First-principles data

* 3R β-cuprous thiocyanate, substitutional P impurity at the S site (P_S), Δμ from equilibrium with the host's decomposition products: r2SCAN with HSE06 band edges energy of formation for net charge +1 with the electron chemical potential at the VBM 2.43 eV, energy of formation for net charge 0 with the electron chemical potential at the VBM 1.46 eV, energy of formation for net charge -1 with the electron chemical potential at the VBM 2.62 eV
* Co2HfAl in Fm-3m, (111) surface, ending in half a plane of Hf over Co: r2SCAN meta-GGA specific surface energy 2.87 J m⁻²
* Ba4Zr3TiO12 in P4/mmm: r2SCAN meta-GGA E_form -3.54 eV/atom
* calcium bismuth oxide Ca2Bi2O5 in P2_1/c, O vacancy defect (Vac_O), 4e site (0.31, 0.68, 0.94): HSE06 hybrid DFT (remark: further charges may be stable; By its imaginary polar vibration the perfect crystal would distort at 0 K, and these numbers are for the undistorted form) E(0/2+) - E_VBM 1.97 eV, E_CBM - E(0/2+) 0.92 eV